DFT results

barium nickel oxide BaNiO3 (R-3m, No. 166), neutral V_O defect | DFT (r2SCAN) | change of the net moment by a vacancy 2 μB
HfTaN<sub>3</sub> (Ibca), neutral N vacancy (VN) | DFT (r2SCAN) | change of the net moment by a vacancy 0.00 μB
PtTh<sub>2</sub>N<sub>2</sub> (P-3m1), neutral N vacancy (VN) | r2SCAN+D4 | change of the net moment by a vacancy 0.00 μB
Y<sub>6</sub>WO<sub>12</sub> (R-3), neutral W vacancy (VW) | DFT (r2SCAN) | change of the net moment by a vacancy 0.00 μB
RuTeS (Pbca), neutral Te vacancy | r2SCAN+rVV10 | change of the net moment by a vacancy 0.00 μB
In<sub>4</sub>GeS<sub>4</sub> (Pa-3), neutral In vacancy (VIn) | DFT (r2SCAN) | change of the net moment by a vacancy 1 μB
Cs6Ag3BiTa2Te12 (C2/c), neutral Ag vacancy | r2SCAN+rVV10 | change of the net moment by a vacancy 0.00 μB
Zr4AlC2 (Cmcm), neutral C vacancy | DFT (r2SCAN) | change of the net moment by a vacancy 0.00 μB
TaSbO<sub>5</sub> (Cc), neutral O vacancy (VO) | hybrid DFT (HSE06) | change of the net moment by a vacancy 0.00 μB
Ti<sub>2</sub>FeRh (Fm-3m), neutral Fe vacancy (VFe) | DFT (r2SCAN) | change of the net moment by a vacancy -1.74 μB
KSr<sub>7</sub>Ir<sub>4</sub>Ta<sub>4</sub>O<sub>24</sub> (P-1), neutral O vacancy (VO) | DFT (r2SCAN) | change of the net moment by a vacancy 1.11 μB
NiCu<sub>5</sub>Al<sub>4</sub> (R-3m), neutral Cu vacancy (VCu) | DFT (r2SCAN) | change of the net moment by a vacancy 0.00 μB